LDA gives RuCo2PdSi8 (P4/mmm) a cell volume per atom of 13.6 Å^3/atom. HSE06 gives PbBr2 (P6_3mc) a calculated direct band gap of 3.405 eV. Measurements on PbBr2 (Pnma) find a band gap of 4.23 eV (from exciton spectrum). HSE06@PBE predicts that wurtzite ZnSe (P6_3mc) has a calculated E_gap of 2.17 eV. Experiment gives ZnSe (P63mc) a band gap of 2.8 eV (wurtzite). HSE06 gives HfWO5 (Pmc2_1) (at the lattice parameters of TiWO5) a calculated E_gap of 2.24 eV. PBE predicts that Ba2FeNbO6 (Amm2) (biaxially strained by -0.8% in the (001) plane) has a net magnetization of 0.42 μ_B/atom. HSE06@PBE predicts that SnSi5C6 (P3m1) (+1.2% biaxial strain in the (0001) plane) has a calculated E_gap of 1.90 eV. PET-OMat-S (machine-learned potential) predicts that CuCoSeTe (R3m) has a bulk modulus K of 83 GPa. PBE gives Ca2Si3C (R32) (uniaxial [1-100] strain of +1.2%) a lattice parameter along the a axis of 8.421 Å, a c lattice constant of 10.66 Å, a calculated density of 2.711 g/cm³, a mean nearest-neighbour distance of 2.307 Å, a min. Si–1NN distance of 1.969 Å and a distance from Si to its farthest first-shell neighbor of 1.973 Å. PET-OMAD-S (machine-learned potential) gives BiGaPSb (Pmm2) (remark: without LO-TO splitting) a highest-frequency Γ mode without LO–TO splitting of 295 cm⁻¹. r2SCAN gives ordered Sn0.875Si0.125 (P3m1) (biaxially strained by -1.5% in the (0001) plane) a cell volume per atom of 32.5 Å^3/atom. PBE gives In4Al3GaS12 (R3) a calculated direct band gap of 1.064 eV. PBEsol predicts that Pb2ZrTiO6 (Pmm2) (+0.8% biaxial strain in the (001) plane) has a distance from Pb to its farthest first-shell neighbor of 2.935 Å and a strain along the (001) plane normal of -1.126 %. PBEsol gives GeHf5N8 (Pm) (remark: without LO-TO splitting) a highest-frequency Γ mode without LO–TO splitting of 882 cm⁻¹. rigid-ion Morse (force field) predicts that ordered Sn0.5Si0.5O2 (P2_1/c) (+2% uniaxial deformation along [100], cell otherwise fixed) has an E(ε) − E(0) of 5.448 meV per atom and a longitudinal stress in uniaxial tension (+) or compression (−) of 8.496 GPa. r²SCAN+D3(BJ) gives ordered InSe0.75S0.25 (R3m) (-2.4% biaxial strain in (0001), no Poisson relaxation) an electron band mass of 0.12 m0. PBE gives dhcp Al (biaxially strained by +2% in the (0001) plane) a min. optical phonon freq. at Γ (imag. as negative) of 82.90 cm⁻¹.